First-principles data

With transition-state theory on HSE06-D3(BJ)//r²SCAN+rVV10, we obtain for the reaction N-H* + HfCp(NMe2)3 → N-Hf(C5H5)(NMe2)2* + HNMe2 (HfCp(NMe2)3 = (cyclopentadienyl)tris(dimethylamido)hafnium) at a full inhibitor layer of hexafluoroacetylacetone (enol) (bound by Hhfac + NH2* → C5HO2F6* + NH3; 1.7 per nm²) on a-Si3N4 with an areal density of 4.3 per nm² for NH2 and 4.3 per nm² for NH (1.16 nm² cell, gas at 10 Pa) (remark: not checked against measurements; a spectator ligand has slipped on or left its metal; an unconfirmed saddle; its edge-sharing tetrahedra may be unusually reactive; one patch of a glass that a learned potential made; the separated products may be too high; the slab has a lower form; with estimated vibrations) a log₁₀ of the net reaction rate per surface site (s⁻¹) at 150 °C, side reactions ignored of -24.0, a log₁₀ of the net reaction rate per surface site (s⁻¹) at 250 °C, side reactions ignored of -20.2 and a log₁₀ of the net reaction rate per surface site (s⁻¹) at 350 °C, side reactions ignored of -17.7.